{"compound": "Ge₄SSe₂Te", "space_group": "Cmmm, orthorhombic", "method": "DFT-r2SCAN", "theoretical band gap [eV]": 0.00}
{"compound": "Cu₂Rb₂SeTe", "space_group": "P6̄m2, hexagonal", "method": "DFT-HSE06", "theoretical band gap [eV]": 0.78}
{"compound": "Fe₃Pd₂Pt", "space_group": "Cmmm, orthorhombic", "method": "optB88-vdW", "theoretical band gap [eV]": 0.00}
{"compound": "KHS", "space_group": "P21/m", "method": "DFT-PBEsol", "theoretical band gap [eV]": 3.22}
{"compound": "FLuS", "space_group": "P4/nmm, tetragonal", "method": "DFT-HSE06", "theoretical band gap [eV]": 2.34}
{"compound": "Al₂HfN₂", "space_group": "R3̄m, rhombohedral", "system": "at the lattice parameters of Sc₂HfN₂", "method": "M06-SX", "theoretical band gap [eV]": 0.00}
{"compound": "CsAuTe", "space_group": "Cmcm", "method": "DFT-HSE06", "theoretical band gap [eV]": 2.51}
{"compound": "barium zirconium oxide (BaZrO₃)", "space_group": "P6₃/mmc, hexagonal", "method": "DFT-HSE06", "theoretical band gap [eV]": 4.69, "expt.": "BaZrO3 (cubic perovskite, Pm-3m): band gap 5.3 eV"}
{"compound": "Na5InO4", "space_group": "C2/m", "method": "WC", "theoretical band gap [eV]": 0.83}
{"compound": "Au₂CdSiTe₄", "space_group": "I4̄2m, tetragonal", "method": "r²SCANh", "theoretical band gap [eV]": 0.40}
{"compound": "Al₅AsP₂Sb₂", "space_group": "R3m, rhombohedral", "system": "at the lattice parameters of Ga₅P₂AsSb₂", "method": "r²SCANh", "theoretical band gap [eV]": 1.04}
{"compound": "Hf2PdCu", "space_group": "P4/mmm", "method": "DFT-HSE06", "theoretical band gap [eV]": 0.00}
{"compound": "N₂OS₃", "space_group": "Cc, monoclinic", "system": "at 4 GPa", "method": "rVV10", "theoretical band gap [eV]": 1.90}
{"compound": "ordered In₀.₅Al₀.₅N", "space_group": "P3m1, trigonal", "system": "uniaxially strained by -1.6% along [11̄00]", "method": "DFT-HSE06", "theoretical band gap [eV]": 2.02, "expt.": "In0.5Al0.5N (alloy, wurtzite, P63mc): optical gap 2.56 eV (film, sputtered on sapphire, degenerate n-type 10^20-10^21 cm-3, Burstein-Moss shifted)"}
{"compound": "HfMoS₈Sn₂", "space_group": "C2/m, monoclinic", "method": "TM", "theoretical band gap [eV]": 0.00}
{"compound": "CrMnNb₂", "space_group": "Fm3̄m, cubic", "system": "uniaxial strain ∥ [001]: +2%, transverse dimensions constant", "method": "HISS", "theoretical band gap [eV]": 0.00}
{"compound": "solid hydrogen peroxide (HO)", "space_group": "P41212", "system": "+2.4% biaxial strain in the (110) plane, other dimensions held", "method": "DFT (LDA)", "theoretical band gap [eV]": 4.72}
{"compound": "D022 tantalum trialuminide", "system": "+2% biaxial strain parallel to (001)", "method": "HISS+SOC", "theoretical band gap [eV]": 0.00, "expt.": "unstrained TaAl3 (I4/mmm): band gap 0 eV (metallic, no gap)"}
{"compound": "InLi₂", "space_group": "I4/mmm, tetragonal", "system": "at the lattice parameters of Mg₂In", "method": "optB88-vdW", "theoretical band gap [eV]": 0.00}
{"compound": "AsFSSe₄", "space_group": "P1, triclinic", "method": "HSE06+D3(BJ)", "theoretical band gap [eV]": 1.49}
{"compound": "AgInO₈Te₂", "space_group": "C2/m, monoclinic", "system": "+1.5% biaxial strain parallel to (001)", "method": "DFT-r2SCAN", "theoretical band gap [eV]": 0.32}
{"compound": "YIn3O6", "space_group": "R3", "method": "HSEsol", "theoretical band gap [eV]": 3.63}
{"compound": "GaMn₂Ti", "space_group": "Fm3̄m, cubic", "system": "-1.2% biaxial strain parallel to (001)", "method": "MGGAC", "remark": "doubtful", "theoretical band gap [eV]": 0.00}
{"compound": "KLi₂RbSe₂", "space_group": "P4mm, tetragonal", "system": "+1.5% biaxial strain parallel to (110)", "method": "DFT-HSE06", "theoretical band gap [eV]": 3.22}